Computed values

r2SCAN gives a film of lanthanum monosilicide on zinc telluride (110) an interface energy of -1.07 J/m².

r2SCAN+rVV10 gives the ruthenium (0001)/indium oxide (0001) (corundum type) interface a spacing of 2.31 Å.

HSE06 predicts that Si(001)/CoSi<sub>2</sub>(001) heterointerface of the sevenfold type with As atoms occupying Si sites (1.69×10¹⁴ cm⁻²) (remark: an idealized interface; the same calculation in r2SCAN failed its lab check) has an electron barrier of 0.20 eV and a hole barrier of 0.95 eV.

r2SCAN+rVV10 with dielectric-dependent hybrid r2SCAN band edges gives I-42d CdSiAs2(110) on I-42d AgGaS2(110), fit 2 (remark: this method missed its lab check) a valence offset (film less substrate) of 1.26 eV and a conduction offset (film less substrate) of 0.15 eV.

r2SCAN+rVV10 with HSE06 band edges gives barium telluride (100) [Fm-3m] on top of tungsten trioxide (001) [P4/nmm] a valence offset (film less substrate) of 2.40 eV and a conduction offset (film less substrate) of 2.78 eV.

HSE06 with spin–orbit coupling predicts that the junction between gallium arsenide and AlP<sub>1−x</sub>Sb<sub>x</sub> (x = 0.0625), coherently strained to (001)-oriented GaAs has an electron barrier from the first layer into the second of -0.304 eV, a hole barrier from the first layer into the second of 0.673 eV, a computed first layer's gap of 1.304 eV and a computed second layer's gap of 1.674 eV.

r2SCAN+rVV10 with HSE06 band edges predicts that a ScRh<sub>3</sub> (110) [Pm-3m] contact on InGaP<sub>2</sub> (100) [P-4m2] [zincblende (110)] (remark: this method failed a lab check: a barrier's change between two metals on one substrate) has an electron barrier of 1.11 eV and a hole barrier of 0.67 eV.

r2SCAN+rVV10 predicts that Mo<sub>3</sub>B<sub>2</sub> (100) [P4/mbm] with a Nb<sub>2</sub>B<sub>3</sub> (010) [Cmcm] overlayer has a work of separation of 5.60 J/m², a shortest distance across of 2.47 Å and a contact potential of 0.61 eV.

r2SCAN gives a film of chromium on β-Ga<sub>2</sub>O<sub>3</sub> (001) an interface energy of 2.14 J/m².

r2SCAN with HSE06 band edges predicts that a film of HfSn on SiGe (110) (remark: this method failed its lab check) has an electron barrier of 0.40 eV and a hole barrier of 0.64 eV.

r2SCAN+rVV10 with HSE06 band edges predicts that strontium zirconate (010) [Pnma] on top of SiGe (110) [F-43m] has a valence offset (film less substrate) of -3.41 eV and a conduction offset (film less substrate) of 0.88 eV.

r2SCAN+rVV10 predicts that vanadium diboride (10-11) [P6/mmm] with a MgPd (111) [Pm-3m] overlayer has a work of separation of 2.66 J/m², a shortest distance across of 2.12 Å and a contact potential of -0.33 eV.

r2SCAN predicts that V<sub>3</sub>Pt in contact with amorphous alumina (remark: a learned potential made the glass; this method failed a lab check: effective work function on HfO₂) has an effective work function of 4.325 eV.

r2SCAN+rVV10 with HSE06 band edges gives a titanium hydride (112) [I4/mmm] contact on lithium tantalate (11-20) [R3c] (remark: this method failed a lab check: a barrier's change between two metals on one substrate) an electron barrier of 0.46 eV and a hole barrier of 4.78 eV.

r2SCAN+rVV10 predicts that niobium digermanide (10-10) [P6<sub>2</sub>22] with a diplatinum silicide (112) [I4/mmm] overlayer has a work of separation of 2.83 J/m², a shortest distance across of 2.43 Å and a contact potential of 1.55 eV.

HSE06 with spin–orbit coupling predicts that the junction between indium phosphide and In<sub>x</sub>Ga<sub>1−x</sub>As (x = 0.875), coherently strained to (110)-oriented InP has an electron barrier from the first layer into the second of -0.389 eV, a hole barrier from the first layer into the second of -0.585 eV, a computed first layer's gap of 1.384 eV and a computed second layer's gap of 0.410 eV.

r2SCAN predicts that crystalline MoTa on amorphous ZrO2 (remark: a learned potential made the glass; this method failed its lab check) has an effective work function of 3.789 eV.

r2SCAN gives LaRu2 on GaN(000-1) an interface energy of 0.05 J/m².

r2SCAN+rVV10 gives Fm-3m KCl(100) on R-3m GeSb2Te4(0001) a work of separation of 0.19 J/m², a shortest distance across of 3.63 Å and an interface dipole of -0.30 eV.

r2SCAN+rVV10 gives P4/nmm BiOCl(001) on Fd-3m La2Sn2O7(100) a work of separation of 0.47 J/m², a shortest distance across of 2.38 Å and an interface dipole of 0.63 eV.

r2SCAN+rVV10 predicts that Ca<sub>3</sub>BiN (110) [Pm-3m] with a RuIn<sub>3</sub> (101) [P4<sub>2</sub>/mnm] overlayer has a work of separation of 1.53 J/m², a shortest distance across of 2.23 Å and an interface dipole of 2.57 eV.

r2SCAN+rVV10 with HSE06 band edges predicts that a lanthanum (0001) [P6<sub>3</sub>/mmc] contact on mercuric iodide (001) [P4<sub>2</sub>/nmc] (remark: this method failed a lab check: a barrier's change between two metals on one substrate) has an electron barrier of 0.06 eV and a hole barrier of 1.71 eV.

r2SCAN gives CaIr in contact with amorphous silica (remark: a learned potential made the glass) an effective work function of 3.039 eV and a work function of the parted electrode of 2.635 eV.

HSE06 with spin–orbit coupling gives the junction between Al<sub>x</sub>Ga<sub>1−x</sub>Sb (x = 0.875) and InAs<sub>1−x</sub>P<sub>x</sub> (x = 0.25), coherently strained to (001)-oriented GaSb an electron barrier from the first layer into the second of -1.253 eV, a hole barrier from the first layer into the second of 0.295 eV, a computed first layer's gap of 1.394 eV and a computed second layer's gap of 0.435 eV.